Computed values

According to r²SCAN ΔSCF, a Pt atom (bonded to 1 O at 2.00 Å and 9 Pt at 2.70 to 2.96 Å; bonded to the added O; in the electrode's outer plane) at interstitial O (1.9 Å into the monoclinic HfO2(010) from the electrode's outer plane) in a stack of monoclinic HfO2(010) sandwiched between Pt(111) electrodes (remark: atoms' shifts narrowly missed their lab check; one small model of the interface) has a core-level Pt 4f binding-energy shift (relative to the mean line inside the electrode without the defect) of 0.49 eV.